First-principles data

HCOOH* → HCOO* + H* step on the (101̄5) facet of Ru precovered with 0.6 p-cymene per nm², 1.69 nm² cell, cymene: p-cymene; optB88-vdW//rev-vdW-DF2 (remark: the same calculation in rev-vdW-DF2 missed its lab check on clean surfaces' barriers; the search may have missed a lower arrangement of the layer; any barrier to entering the layer is left out); apparent activation energy relative to the gas-phase reactant: -0.77 eV
SiH(CH₃)₃(ads) → Si(CH₃)₃(ads) + H(ads) on Mo(110) at an I precoverage of 5.3 nm⁻², slab cell with a surface area of 1.12 nm²; RPBE//rev-vdW-DF2 (remark: any barrier to entering the layer is left out); apparent activation energy relative to the gas-phase reactant: 1.92 eV